DFT results

Within r²SCAN, an O atom (bonded to 2 In and 1 Ga; 3.70 Å from the defect) at interstitial H (charge -1; as a hydroxyl; nearest metals Ga at 2.5 Å, In at 2.6 Å, Zn at 2.6 Å, Zn at 3.0 Å and In at 3.1 Å) in amorphous In-Ga-Zn oxide (In:Ga:Zn = 3:2:1) (remark: such values missed their lab check; a learned potential made the glass; it may ionize in a larger cell; metals trap two of the electrons, and in HSE06 such forms are almost never as stable as charge +1; includes a lasting rearrangement of the glass) is found to have a quadrupole coupling C_Q of ¹⁷O of 4.78 MHz and a field-gradient asymmetry η of 0.71.
Within r²SCAN, an O atom (bonded to 2 Ga and 1 Zn at 1.86 to 1.95 Å) in amorphous mixed oxide of indium, gallium and zinc in the atomic proportions 2:3:1 (defect-free, quenched sample 7) (remark: such values missed their lab check; a learned potential made the glass) is found to have a quadrupole coupling C_Q of ¹⁷O of 5.07 MHz and a field-gradient asymmetry η of 0.28.
An O atom (bonded to 4 In; 3.93 Å from the defect) at an O vacancy holding two H (charge 0; as two H on metals; the missing O was bonded to 4 In; nearest metals In at 2.1 Å, In at 2.2 Å, In at 2.3 Å, In at 2.4 Å and Ga at 3.2 Å) in amorphous mixed oxide of indium, gallium and zinc in the atomic proportions 4:1:1 was studied in r²SCAN (remark: such values missed their lab check; a learned potential made the glass; the sign means little, as η is near 1), where its quadrupole coupling C_Q of ¹⁷O equals -1.95 MHz and its field-gradient asymmetry η equals 0.92.
Within LAK on r²SCAN geometries, an O atom (bonded to 2 In and 2 Zn; 3.37 Å from the defect) at interstitial H (charge +1; as a hydroxyl; nearest metals Ga at 2.4 Å, Zn at 2.4 Å, Zn at 2.7 Å, In at 3.0 Å and In at 3.2 Å) in amorphous In-Ga-Zn oxide (In:Ga:Zn = 3:1:1) (remark: such values missed their lab check; a learned potential made the glass) is found to have a quadrupole coupling C_Q of ¹⁷O of 1.42 MHz.
An O atom (bonded to 1 In, 1 Ga and 2 Zn; 2.95 Å from the defect) at an O vacancy holding one H (charge -1; as H on metal; the missing O was bonded to 2 In and 1 Ga; nearest metals Zn at 1.6 Å, Ga at 1.7 Å, In at 2.3 Å, In at 2.5 Å and In at 3.7 Å) in amorphous mixed oxide of indium, gallium and zinc in the atomic proportions 1:2:1 was studied in r²SCAN (remark: such values missed their lab check; a learned potential made the glass; metals trap two of the electrons, and in HSE06 such forms are almost never as stable as charge +1), where its quadrupole coupling C_Q of ¹⁷O equals 2.87 MHz and its field-gradient asymmetry η equals 0.21.
Within HSE06 on r²SCAN geometries, an O atom (bonded to 3 Zn at 1.89 to 1.95 Å) in amorphous mixed oxide of indium, gallium and zinc in the atomic proportions 1:1:4 (defect-free, quenched sample 6) (remark: such values missed their lab check; a learned potential made the glass) is found to have a quadrupole coupling C_Q of ¹⁷O of 4.74 MHz.
An O atom (bonded to 2 Ga and 2 Zn; 2.97 Å from the defect) at interstitial H (charge -1; as a hydroxyl; nearest metals Zn at 2.4 Å, Zn at 2.5 Å, Ga at 2.6 Å, Ga at 2.7 Å and Zn at 2.7 Å) in amorphous Ga-Zn oxide (Ga:Zn = 1:1) was studied in r²SCAN (remark: such values missed their lab check; a learned potential made the glass; metals trap two of the electrons; includes a lasting rearrangement of the glass), where its quadrupole coupling C_Q of ¹⁷O equals 2.66 MHz and its field-gradient asymmetry η equals 0.87.
Within HSE06 on r²SCAN geometries, an O atom (bonded to 2 Ga and 1 Zn; 3.70 Å from the defect) at interstitial H (charge -1; as a hydroxyl; nearest metals Ga at 2.3 Å, Zn at 2.5 Å, Ga at 2.5 Å, Ga at 2.8 Å and Zn at 3.0 Å) in amorphous In-Ga-Zn oxide (In:Ga:Zn = 1:1:2) (remark: such values missed their lab check; a learned potential made the glass; metals trap two of the electrons, and in HSE06 such forms are almost never as stable as charge +1; includes a lasting rearrangement of the glass) is found to have a quadrupole coupling C_Q of ¹⁷O of 5.35 MHz.
Within HSE06 on r²SCAN geometries, an O atom (bonded to 1 Ga and 3 Zn; 2.64 Å from the defect) at an O vacancy with one H 2.3 Å away (charge -1; as H on metal; the missing O was bonded to 2 Ga and 1 Zn; the metals nearest to the vacant site are Ga at 1.6 Å, Ga at 1.8 Å, Zn at 2.5 Å, Zn at 2.9 Å and Zn at 3.3 Å) in amorphous Ga-Zn oxide (Ga:Zn = 1:5) (remark: such values missed their lab check; a learned potential made the glass; metals trap two of the electrons, and in HSE06 such forms are almost never as stable as charge +1) is found to have a quadrupole coupling C_Q of ¹⁷O of -0.88 MHz.
An O atom (bonded to 3 Zn; to 4 Zn without the defect; 2.98 Å from the defect) at interstitial H (charge -1; as H on metal; nearest metals Zn at 1.6 Å, Zn at 1.7 Å, Zn at 2.4 Å, Zn at 2.5 Å and In at 3.1 Å) in amorphous In-Zn mixed oxide with a molar In-to-Zn ratio of 1:5 was studied in LAK on r²SCAN geometries (remark: such values missed their lab check; a learned potential made the glass; usually not the lowest form at this charge), where its quadrupole coupling C_Q of ¹⁷O equals -3.85 MHz.
Within LAK on r²SCAN geometries, an O atom (bonded to 2 In and 1 Ga; 3.31 Å from the defect) at interstitial H (charge +1; as a hydroxyl; nearest metals In at 2.4 Å, Zn at 2.5 Å, In at 2.6 Å, In at 2.7 Å and In at 3.0 Å) in amorphous In-Ga-Zn oxide (In:Ga:Zn = 5:1:6) (remark: such values missed their lab check; a learned potential made the glass; the sign means little, as η is near 1) is found to have a quadrupole coupling C_Q of ¹⁷O of 4.94 MHz.
Within r²SCAN, an O atom (bonded to 3 Ga; 3.00 Å from the defect) at an O vacancy holding one H (charge -1; as H on metal; the missing O was bonded to 1 In and 2 Ga; nearest metals Ga at 1.8 Å, In at 2.1 Å, Ga at 2.1 Å, Ga at 3.4 Å and Ga at 3.6 Å) in amorphous In-Ga mixed oxide with a molar In-to-Ga ratio of 1:5 (remark: such values missed their lab check; a learned potential made the glass; metals trap two of the electrons, and in HSE06 such forms are almost never as stable as charge +1) is found to have a quadrupole coupling C_Q of ¹⁷O of 4.54 MHz and a field-gradient asymmetry η of 0.49.
An O atom (neighbours In at 2.05 Å (which has 6 O), In at 2.12 Å (6 O), In at 2.17 Å (6 O), In at 2.65 Å (5 O); 2.75 Å from the defect) at an O vacancy (charge 0; the missing O was bonded to 2 In and 1 Ga; nearest metals In at 1.6 Å, Ga at 1.7 Å, In at 2.6 Å, In at 3.3 Å and In at 3.6 Å) in amorphous In-Ga mixed oxide with a molar In-to-Ga ratio of 2:1 was studied in r²SCAN (remark: such values missed their lab check; a learned potential made the glass), where its quadrupole coupling C_Q of ¹⁷O equals -3.94 MHz and its field-gradient asymmetry η equals 0.61.
Within HSE06 on r²SCAN geometries, an O atom (bonded to 1 In, 1 Ga and 2 Zn; 3.43 Å from the defect) at an O vacancy holding one H (charge -1; as H on metal; the missing O was bonded to 2 In and 1 Zn; nearest metals In at 1.8 Å, In at 1.9 Å, Zn at 2.2 Å, Ga at 2.8 Å and Ga at 3.0 Å) in InGaZnO₄ with an amorphous structure (remark: such values missed their lab check; a learned potential made the glass; the structure isn't a minimum in HSE06; it may ionize in a larger cell; metals trap two of the electrons, and in HSE06 such forms are almost never as stable as charge +1) is found to have a quadrupole coupling C_Q of ¹⁷O of -2.03 MHz.
Within HSE06 on r²SCAN geometries, an O atom (bonded to 4 In; 3.37 Å from the defect) at an O vacancy with one H 2.8 Å away (charge -1; as H on metal; the missing O was bonded to 3 In; the metals nearest to the vacant site are In at 1.5 Å, In at 1.9 Å, In at 2.3 Å, In at 2.8 Å and In at 3.4 Å) in amorphous In-Zn mixed oxide with a molar In-to-Zn ratio of 5:1 (remark: such values missed their lab check; a learned potential made the glass; metals trap two of the electrons, and in HSE06 such forms are almost never as stable as charge +1) is found to have a quadrupole coupling C_Q of ¹⁷O of 1.00 MHz.
Within r²SCAN, an O atom (bonded to 1 In, 2 Ga and 1 Zn; 3.80 Å from the defect) at interstitial H (charge +1; as a hydroxyl; nearest metals Ga at 2.4 Å, Ga at 2.5 Å, Ga at 2.5 Å, Zn at 2.6 Å and In at 3.1 Å) in amorphous mixed oxide of indium, gallium and zinc in the atomic proportions 1:3:2 (remark: such values missed their lab check; a learned potential made the glass) is found to have a quadrupole coupling C_Q of ¹⁷O of -2.47 MHz and a field-gradient asymmetry η of 0.60.
Within r²SCAN, an O atom (bonded to 2 In and 2 Zn at 1.94 to 2.14 Å) in amorphous In-Zn oxide (In:Zn = 1:2) (defect-free, quenched sample 3) (remark: such values missed their lab check; a learned potential made the glass) is found to have a quadrupole coupling C_Q of ¹⁷O of 2.18 MHz and a field-gradient asymmetry η of 0.34.
An O atom (bonded to 2 Ga and 1 Zn at 1.80 to 2.07 Å) in amorphous Ga-Zn mixed oxide with a molar Ga-to-Zn ratio of 5:1 (defect-free, quenched sample 4) was studied in r²SCAN (remark: such values missed their lab check; a learned potential made the glass), where its quadrupole coupling C_Q of ¹⁷O equals -4.02 MHz and its field-gradient asymmetry η equals 0.88.
Within HSE06 on r²SCAN geometries, an O atom (bonded to 1 Ga and 2 Zn at 1.81 to 1.94 Å) in amorphous Ga-Zn mixed oxide with a molar Ga-to-Zn ratio of 1:2 (defect-free, quenched sample 3) (remark: such values missed their lab check; a learned potential made the glass) is found to have a quadrupole coupling C_Q of ¹⁷O of 4.79 MHz.
Within HSE06 on r²SCAN geometries, an O atom (bonded to 2 Ga and 1 Zn; 3.06 Å from the defect) at an O vacancy holding one H (charge +1; as H on metal; the missing O was bonded to 2 Ga and 1 Zn; nearest metals Zn at 1.7 Å, Ga at 1.8 Å, Ga at 3.1 Å, Ga at 3.3 Å and Ga at 3.3 Å) in amorphous Ga-Zn mixed oxide with a molar Ga-to-Zn ratio of 2:1 (remark: such values missed their lab check; a learned potential made the glass) is found to have a quadrupole coupling C_Q of ¹⁷O of -4.69 MHz.
Within LAK on r²SCAN geometries, an O atom (bonded to 1 In, 1 Ga and 2 Zn; 2.49 Å from the defect) at interstitial H (charge -1; as H on metal; nearest metals Zn at 1.7 Å, Ga at 1.9 Å, Ga at 2.8 Å, In at 2.8 Å and Zn at 2.9 Å) in amorphous mixed oxide of indium, gallium and zinc in the atomic proportions 1:3:6 (remark: such values missed their lab check; a learned potential made the glass; usually not the lowest form at this charge) is found to have a quadrupole coupling C_Q of ¹⁷O of -1.95 MHz.
An O atom (bonded to 1 In and 2 Ga; 2.71 Å from the defect) at an O vacancy holding one H (charge +1; as H on metal; the missing O was bonded to 3 Ga; nearest metals Ga at 1.6 Å, Ga at 2.8 Å, Ga at 2.9 Å, In at 3.1 Å and Ga at 3.5 Å) in amorphous In-Ga mixed oxide with a molar In-to-Ga ratio of 1:2 was studied in LAK on r²SCAN geometries (remark: such values missed their lab check; a learned potential made the glass), where its quadrupole coupling C_Q of ¹⁷O equals 4.09 MHz.
An O atom (bonded to 1 In and 3 Zn; 2.69 Å from the defect) at an O vacancy (charge +2; the missing O was bonded to 1 In and 3 Zn; nearest metals Zn at 2.3 Å, Zn at 2.3 Å, Zn at 2.5 Å, In at 2.5 Å and Zn at 3.1 Å) in amorphous In-Zn mixed oxide with a molar In-to-Zn ratio of 1:3 was studied in LAK on r²SCAN geometries (remark: such values missed their lab check; a learned potential made the glass; includes a lasting rearrangement of the glass), where its quadrupole coupling C_Q of ¹⁷O equals 3.18 MHz.
An O atom (bonded to 3 Ga; 3.09 Å from the defect) at an O vacancy (charge 0; the missing O was bonded to 1 In, 1 Ga and 1 Zn; nearest metals Ga at 1.5 Å, In at 1.6 Å, Zn at 2.2 Å, Ga at 3.3 Å and Ga at 3.6 Å) in amorphous mixed oxide of indium, gallium and zinc in the atomic proportions 1:4:1 was studied in HSE06 on r²SCAN geometries (remark: such values missed their lab check; a learned potential made the glass), where its quadrupole coupling C_Q of ¹⁷O equals 5.66 MHz.